First-principles data

DFT (r2SCAN) gives an O atom (bonded to 3 In and 1 Ga; 3.15 Å from the defect) at an O vacancy (charge +2; the missing O was bonded to 2 In and 1 Ga; nearest metals In at 2.5 Å, Ga at 2.6 Å, In at 2.6 Å, In at 3.2 Å and In at 3.5 Å) in amorphous In-Ga-Zn oxide (In:Ga:Zn = 4:1:1) (remark: such values missed their lab check; a learned potential made the glass; the sign means little, as η is near 1) a ¹⁷O QCC (C_Q) of -2.41 MHz and a quadrupolar asymmetry parameter η<sub>Q</sub> of 1.

DFT (r2SCAN) predicts that an As dangling bond (backed by one Al, one Ga and one In) near the interface of Al₂O₃ on As-terminated In₀.₅Ga₀.₅As(001) (1.1 Å into the In0.5Ga0.5As from interface 1, the upper As-terminated (001) face of In0.5Ga0.5As against Al2O3, total charge 0, reaction: among the atoms of As• + NH3, a step that breaks As-As and N-H and forms As-H and As-N) (remark: one path at one site in one model; not checked against measurements) has an initial-state energy relative to the isolated neutral dangling bond and gas-phase NH<sub>3</sub> of -0.46 eV and a formation energy of the final state from the neutral dangling bond and gas-phase NH<sub>3</sub> of 0.24 eV.

harmonic transition-state theory on rev-vdW-DF2 predicts that Cl loss from MoOCl* to give MoO* and Cl* on the Si-terminated (110) facet of Mo<sub>3</sub>Si already carrying 14.8 Si adatoms per nm² (cell cross-section 1.35 nm^2) (remark: this method missed its lab check on clean surfaces' barriers; the surface itself rearranges; an adsorbed state may be short-lived; the layer rearranges into a higher form than its reference, and a lower one may exist; the layer has a lower arrangement that the search missed) has a base-10 logarithm of the per-site reverse rate constant in s⁻¹ at 300 °C and unit coverages of 9.9.

HISS gives a gallium dangling bond back-bonded to three N atoms with an H atom added, near the interface of SiO<sub>2</sub> on the polar faces of Al<sub>0.25</sub>Ga<sub>0.75</sub>N (in the Al<sub>0.25</sub>Ga<sub>0.75</sub>N layer, 0.6 Å from its metal-polar (0001) boundary with SiO<sub>2</sub> (interface 1)) (remark: one site in one model; a lower structure may be missing; not checked against measurements) an energy of reaction for passivation, with the atomic chemical potential fixed by H<sub>2</sub> molecules and E<sub>F</sub> at the centre of the Al<sub>0.25</sub>Ga<sub>0.75</sub>N band gap (negative if energy is released) of 0.08 eV.

hybrid DFT (HSE06) predicts that the complex formed by Ga on a lattice site and Sn on a lattice site in diamond cubic silicon [Fd-3m, no. 227] (M<sub>tot</sub> = 1 μ_B at q = 0, M<sub>tot</sub> = 0 μ_B at q = -1) (remark: the pair isn't bound at some charges; such values missed their lab check) has a ħω_eff, charge state q = 0, along the 0/-1 configuration coordinate of 22 meV, a ΔE<sub>rel</sub> at q = -1, initial geometry q = 0 of 0.15 eV, a dimensionless Huang–Rhys coupling constant S for the defect relaxing in charge state -1 from its charge 0 geometry of 5.5, a ħω_eff, charge state q = -1, along the 0/-1 configuration coordinate of 27 meV and a 0 K emission peak width (FWHM) for capture of a CBM electron by the 0 charge state of 0.15 eV.

PBEsol (partly with r2SCAN force constants) + T-matrix predicts that a Li interstitial in corundum-type gallium oxide (charge state +1) (remark: not checked against measurements; the defect's scattering is probably a little low; a charged defect's resonance can depend on the cell's size) has a lowest resonant phonon-scattering frequency, sharp or broad, from the scattering phase shifts of 8.0 THz.

harmonic transition-state theory on rev-vdW-DF2 gives HCOOH* dissociation into HCO* and OH* on Mo(321) with 2.7 preadsorbed CH<sub>2</sub>CHCH<sub>2</sub> per nm² (cell cross-section 1.11 nm^2) (remark: this method missed its lab check on clean surfaces' barriers) a log10 k<sub>f</sub>(200 °C) in s⁻¹ of 10.1, a log10 k<sub>f</sub>(300 °C) in s⁻¹ of 10.6, a log10 k<sub>f</sub>(400 °C) in s⁻¹ of 10.9 and a base-10 logarithm of the per-site reverse rate constant in s⁻¹ at 300 °C and unit coverages of -3.0.

PBEsol on rescaled r2SCAN geometries gives an additional S atom in a-TaN (single periodic cell, highest barrier point of the easiest cell-spanning diffusion path, surrounded by N at 1.61 Å and three Ta at 2.33, 2.34, 2.80 Å, static energies without ZPE) (remark: not checked against measurements; the glass itself settled at a site, which makes this unsure; the glass itself settled at a saddle, which makes this unsure; a most stable site has a host atom moved to another place, and a lower one may have been missed; one hop may have a higher saddle; for H in metallic glasses such barriers are mostly above the measured ones; a learned potential made the glass) an E<sub>a</sub>,diff of 5.10 eV.

hybrid DFT (HSE06) predicts that Ga on Al's site next to Hf on Al's site in α-Al2O3 [R-3c] (charge 0, spin 1/2, about C3 symmetry, nucleus: O with 2 Al at 1.80 Å and 1 Hf at 2.04 Å, 2.42 Å from the atom with the most spin, mean of 3 alike) (remark: this charge is never the stable one) has a ¹⁷O isotropic hyperfine coupling constant of -56.0 MHz, a uniaxial hyperfine constant b of the oxygen-17 nucleus (A∥ = a + 2b) of -14.9 MHz, a C<sub>Q</sub>(¹⁷O) of -2.97 MHz, an electric field gradient asymmetry parameter of 0.49, a Voronoi spin population of the atom of 0.102 electrons and a s-projected spin magnetization within the atom's PAW sphere of 0.006 electrons.

rev-vdW-DF2 predicts that Sb_2/ML-MoTe<sub>2</sub> (ML = monolayer) (most favorable adsorption geometry found, cluster unreacted with the surface) (remark: the same calculation in r2SCAN+rVV10 missed its lab check; a cluster changed between flat and heaped in this method) has an island binding energy per atom with respect to well-separated adatoms (> 0 if bound) of 1.28 eV, an energy required to detach a single atom from the cluster onto the bare surface as an isolated adatom of 2.56 eV and a per-atom atomization energy of the supported cluster, to free atoms and the bare surface of 1.85 eV.

DFT (r2SCAN) gives the complex formed by Hf-site Ba and Hf-site Ba in monoclinic hafnium oxide (charge 0, on the O site with 3 Hf at 2.04 to 2.14 Å, atom: Ba with 10 O at 2.34 to 3.25 Å, part of the defect) a QTAIM atomic charge of Ba in the ground state of 1.58 e.

r2SCAN+rVV10 predicts that layered hexagonal phase of ZnS with a calcium cation fraction of 16.7%, constrained to stay flat (fully relaxed Zn<sub>40</sub>Ca<sub>8</sub>S<sub>48</sub> supercell, one special quasi-random structure) has a mean Zn charge state from Bader partitioning, positive for electron loss of 1.00 e, a mean Ca charge state from Bader partitioning, positive for electron loss of 1.50 e and a mean S charge state from Bader partitioning, positive for electron loss of -1.08 e.